Q: What does r²SCAN give for Mg$_{2}$V$_{2}$O$_{7}$ (C2/c, #15)?
A: The compression modulus is 59 GPa.

Task: estimate the r2SCAN+rVV10 result for the (1 0 0) surface plane of In$_{7}$WSe$_{20}$ (P1, #1).
Answer: surface energy 0.24 J m⁻²

Q: What does r²SCAN give for the (1 2 0) surface plane of Ti$_{5}$Ru$_{6}$Al (Immm, #71)?
A: The E$_{vac}$ − E$_{F}$ is 3.85 eV.

Q: What does r2SCAN+rVV10 give for Ag$_{2}$HgSiTeSe$_{3}$ (P1, #1)?
A: The atomic volume is 26.0 Å³/atom.